Simulation summary

| Crystal | Space group | Theory | Result |
|---|---|---|---|
| tetragonal Cu2ZnTiS4 | P-42m | HSE06 | computed least direct gap 2.87 eV; density 3.53 g/cm³ |
| LiSbS2 | Pnma | HSE06 | computed least direct gap 2.37 eV |
| orthorhombic RbCuO2 | Cmcm | HSE06 | computed least direct gap 3.42 eV |
| Ra2PbMoO6 | R-3 | r2SCAN | computed least direct gap 1.65 eV |